Computed values

DFT-r2SCAN predicts that Ca3Hg2 (P4/mbm) has a magnetic moment of 0.00 μB/atom.
r2SCAN+U+rVV10 predicts that Cs2HgMnCl6 (Fm-3m) has a formation energy of -1.70 eV/atom.
DFT-r2SCAN predicts that 2H-NaTaS2 (temperature: 300) has a share of the heat-carrying phonons' scattering that is by four-phonon collisions at 300 K by the Boltzmann equation in r2SCAN of 7 % and a free path beyond which half of the heat is carried at 300 K by the Boltzmann equation in r2SCAN of 68.5 nm.
DFT-HSE06 predicts that CaPbF4 (Fd-3m) has a formation energy of -3.21 eV/atom.